DFT results

Q: What does DFT-PBEsol give for yavapaiite-type MoBaP₂O₈ (biaxial ε∥ = +2%, (001) plane)?
A: The magnetization M is 0.17 Bohr magnetons per atom.

Task: estimate the DFT-r2SCAN result for scheelite-type CaSeO₄.
Answer: V/N 12.4 Å³/atom